Within HSE06 (partly with r²SCAN force constants) + T-matrix and Boltzmann transport, Cd on C's site in 3C-SiC (F-43m) (charge +1, 3 unpaired electrons, no free-carrier scattering, 1e20 defects/cm³, 300 K, relaxation-time approximation) (remark: the same calculation in r2SCAN missed its lab check on dopants that give free carriers; the defect's scattering is probably a little low; leaves out scattering by the defect's spin or reorientation; may not be converged in the phonon mesh; from a small supercell, whose images affect the defect strongly) is found to have a vibrational frequency below which modes carry 50% of the phonon heat flux of 4.7 THz and a cutoff phonon mean free path for 50% accumulation of κ_lat of 240 nm.